Formula	Space group	Method	Shear modulus G [GPa]	E-modulus [GPa]
TbIr2Si2	#129	DFT-r2SCAN	71	191
Zn2NCl	P-3m1	r2SCAN+D4	22	56